Task: estimate the PBEsol result for the (110) surface of Pb5S4Se (space group I4/m) (13.3 Å film).
Answer: E_surf 0.36 J/m^2

Q: What does GAM give for the (110) surface of monoclinic Pt2NiCu3 (space group C2/m) (10.1 Å film) (remark: doubtful: it includes the strain energy of another functional's geometry)?
A: The E_surf is 1.87 J/m^2.

Task: estimate the r2SCAN+SOC result for the (11-20) surface of hexagonal CdSnS2 (space group P63mc) (10.2 Å film) (remark: doubtful: it includes the strain energy of another functional's geometry).
Answer: E_surf 0.16 J/m^2

Q: What does r2SCAN give for the (10-10) surface of GdPdTl (space group P-62m) (6.7 Å film)?
A: The E_surf is 1.21 J/m^2.